First-principles data

Task: estimate the r2SCAN+U result for Np₂YO₆ [P1̄].
Answer: 4d-projected electron count per Y site in the occupied bands 1.1, occupied Y 4d band centre relative to the VBM -3.63 eV, 6d-projected electron count per Np site in the occupied bands 1.4, occupied Np 6d band centre relative to the VBM -4.48 eV, 5f-projected electron count per Np site in the occupied bands 3.6 and occupied Np 5f band centre relative to the VBM -1.53 eV

Task: estimate the r2SCAN+rVV10 result for C₁₂H₁₅F₃N₄O₂Sn [P1̄].
Answer: 2p-projected electron count per O site in the occupied bands 4.7, occupied O 2p band centre relative to the VBM -3.26 eV, 2p-projected electron count per N site in the occupied bands 3.2, occupied N 2p band centre relative to the VBM -5.09 eV, 1s-projected electron count per H site in the occupied bands 0.7 and occupied H 1s band centre relative to the VBM -4.66 eV

Task: estimate the r2SCAN result for Al₃CuIrRhHf₃ [P6̄].
Answer: 5d-projected electron count per Hf site in the occupied bands 3.0, Hf 5d-band center vs. E_F (occupied states) -2.91 eV, 4d-projected electron count per Rh site in the occupied bands 8.3, Rh 4d-band center vs. E_F (occupied states) -3.15 eV, 5d-projected electron count per Ir site in the occupied bands 7.9 and Ir 5d-band center vs. E_F (occupied states) -3.47 eV

Task: estimate the r2SCAN result for Ga₅Rh₄Ni [P4/mmm].
Answer: 4p-projected electron count per Ga site in the occupied bands 2.1 and Ga 4p-band center vs. E_F (occupied states) -4.94 eV

Q: What does r2SCAN+rVV10 give for InZnCsAs₂ [C2/m]?
A: The 5p-projected electron count per Cs site in the occupied bands is 6.0, the occupied Cs 5p band centre relative to the VBM is -9.26 eV, the 3d-projected electron count per Zn site in the occupied bands is 10, the occupied Zn 3d band centre relative to the VBM is -7.13 eV, the 5s-projected electron count per In site in the occupied bands is 1.1 and the occupied In 5s band centre relative to the VBM is -6.10 eV.

Task: estimate the r2SCAN result for Ba2PtTiO6 [Fm-3m].
Answer: 5p-projected electron count per Ba site in the occupied bands 5.9, occupied Ba 5p band centre relative to the VBM -10.73 eV, 5d-projected electron count per Pt site in the occupied bands 7.6, occupied Pt 5d band centre relative to the VBM -4.09 eV, 3d-projected electron count per Ti site in the occupied bands 2.1 and occupied Ti 3d band centre relative to the VBM -3.75 eV

Q: What does r2SCAN+U give for Pu₃CaRb₂O₁₂ [P1̄]?
A: The 4p-projected electron count per Rb site in the occupied bands is 6.0, the occupied Rb 4p band centre relative to the VBM is -9.26 eV, the 6d-projected electron count per Pu site in the occupied bands is 1.6, the occupied Pu 6d band centre relative to the VBM is -3.60 eV, the 5f-projected electron count per Pu site in the occupied bands is 4.8 and the occupied Pu 5f band centre relative to the VBM is -2.04 eV.

Task: estimate the r2SCAN result for Sn₃Hf₅Ge [P6₃/mcm].
Answer: 5d-projected electron count per Hf site in the occupied bands 3.2, Hf 5d-band center vs. E_F (occupied states) -2.11 eV, 5s-projected electron count per Sn site in the occupied bands 1.3, Sn 5s-band center vs. E_F (occupied states) -8.06 eV, 5p-projected electron count per Sn site in the occupied bands 2.9 and Sn 5p-band center vs. E_F (occupied states) -3.01 eV

Task: estimate the r2SCAN result for Ru₃Hf₃Ge₂Si [P6̄2m].
Answer: 5d-projected electron count per Hf site in the occupied bands 3.0, Hf 5d-band center vs. E_F (occupied states) -3.12 eV, 4d-projected electron count per Ru site in the occupied bands 7.4, Ru 4d-band center vs. E_F (occupied states) -2.87 eV, 4s-projected electron count per Ge site in the occupied bands 1.2 and Ge 4s-band center vs. E_F (occupied states) -9.94 eV

Task: estimate the r2SCAN result for Ga₃Mo₄Sc₂C₃ [C2/c].
Answer: 4p-projected electron count per Ga site in the occupied bands 2.3, Ga 4p-band center vs. E_F (occupied states) -3.43 eV, 2p-projected electron count per C site in the occupied bands 3.1 and C 2p-band center vs. E_F (occupied states) -4.76 eV

Q: What does r2SCAN+U give for CrGaNiO₄ [P4₁22]?
A: The 3d-projected electron count per Cr site in the occupied bands is 4.1, the occupied Cr 3d band centre relative to the VBM is -2.13 eV, the 2p-projected electron count per O site in the occupied bands is 5.1 and the occupied O 2p band centre relative to the VBM is -3.53 eV.

Q: What does r2SCAN give for Be₂LiK₃H₈ [P3̄m1]?
A: The 3p-projected electron count per K site in the occupied bands is 6.0, the occupied K 3p band centre relative to the VBM is -12.15 eV, the 1s-projected electron count per H site in the occupied bands is 1.2 and the occupied H 1s band centre relative to the VBM is -1.42 eV.

Q: What does r2SCAN+U give for Rh₂CoGeO₆ [R3]?
A: The 4p-projected electron count per Ge site in the occupied bands is 0.9, the occupied Ge 4p band centre relative to the VBM is -6.21 eV, the 2p-projected electron count per O site in the occupied bands is 5.0 and the occupied O 2p band centre relative to the VBM is -4.51 eV.

Q: What does r2SCAN+rVV10 give for UPaCaS₆ [P3̄1c]?
A: The 6d-projected electron count per Pa site in the occupied bands is 2.7, the 5f-projected electron count per Pa site in the occupied bands is 1.6, the occupied Pa 5f band centre relative to the VBM is -1.44 eV, the 6d-projected electron count per U site in the occupied bands is 2.6, the 5f-projected electron count per U site in the occupied bands is 2.8 and the occupied U 5f band centre relative to the VBM is -0.90 eV.

Q: What does r2SCAN+rVV10 give for InPd₅Se₂ [I4/mmm]?
A: The 4p-projected electron count per Se site in the occupied bands is 4.2 and the Se 4p-band center vs. E_F (occupied states) is -3.75 eV.

Q: What does r2SCAN give for Nb₅Ta₆ [C2/m]?
A: The 5d-projected electron count per Ta site in the occupied bands is 4.0, the Ta 5d-band center vs. E_F (occupied states) is -1.71 eV, the 4d-projected electron count per Nb site in the occupied bands is 4.3 and the Nb 4d-band center vs. E_F (occupied states) is -1.65 eV.

Q: What does r2SCAN+rVV10 give for C8H10BaN2O7 [C2/c]?
A: The 2p-projected electron count per N site in the occupied bands is 3.1, the occupied N 2p band centre relative to the VBM is -5.07 eV, the 1s-projected electron count per H site in the occupied bands is 0.6 and the occupied H 1s band centre relative to the VBM is -5.70 eV.

Q: What does r2SCAN give for CuPt₂Mn [P4/mmm]?
A: The 3d-projected electron count per Mn site in the occupied bands is 5.5, the Mn 3d-band center vs. E_F (occupied states) is -2.96 eV, the 5d-projected electron count per Pt site in the occupied bands is 9.1, the Pt 5d-band center vs. E_F (occupied states) is -3.32 eV, the 3d-projected electron count per Cu site in the occupied bands is 9.7 and the Cu 3d-band center vs. E_F (occupied states) is -2.49 eV.

Task: estimate the r2SCAN result for Ni₂HfMg [P4/mmm].
Answer: 5d-projected electron count per Hf site in the occupied bands 3.3, Hf 5d-band center vs. E_F (occupied states) -2.87 eV, 3d-projected electron count per Ni site in the occupied bands 8.9 and Ni 3d-band center vs. E_F (occupied states) -2.11 eV

Q: What does r2SCAN+rVV10 give for EuTl₂LiCl₆ [P2₁/c]?
A: The 6s-projected electron count per Tl site in the occupied bands is 1.9, the occupied Tl 6s band centre relative to the VBM is -2.66 eV, the 6p-projected electron count per Tl site in the occupied bands is 0.7, the 5d-projected electron count per Eu site in the occupied bands is 1.7, the 4f-projected electron count per Eu site in the occupied bands is 6.3 and the occupied Eu 4f band centre relative to the VBM is -1.14 eV.

Task: estimate the r2SCAN result for InZr₄C₂Se [P6̄m2].
Answer: 4d-projected electron count per Zr site in the occupied bands 2.9, Zr 4d-band center vs. E_F (occupied states) -2.85 eV, 5s-projected electron count per In site in the occupied bands 1.2, In 5s-band center vs. E_F (occupied states) -5.18 eV, 5p-projected electron count per In site in the occupied bands 2.2 and In 5p-band center vs. E_F (occupied states) -2.11 eV

Q: What does r2SCAN give for Ba4AuSn [C2/c]?
A: The 5p-projected electron count per Sn site in the occupied bands is 4.3 and the Sn 5p-band center vs. E_F (occupied states) is -1.23 eV.

Q: What does r2SCAN give for EuLu2O4 [Pnma]?
A: The 5d-projected electron count per Eu site in the occupied bands is 0.9, the occupied Eu 5d band centre relative to the VBM is -5.59 eV, the 4f-projected electron count per Eu site in the occupied bands is 6.9, the occupied Eu 4f band centre relative to the VBM is -0.17 eV, the 5d-projected electron count per Lu site in the occupied bands is 1.2 and the occupied Lu 5d band centre relative to the VBM is -5.95 eV.

Task: estimate the r2SCAN result for Sc₄SiN₂S [P6̄m2].
Answer: 3d-projected electron count per Sc site in the occupied bands 1.7, Sc 3d-band center vs. E_F (occupied states) -3.15 eV, 3p-projected electron count per Si site in the occupied bands 3.0, Si 3p-band center vs. E_F (occupied states) -2.51 eV, 2p-projected electron count per N site in the occupied bands 4.2 and N 2p-band center vs. E_F (occupied states) -4.23 eV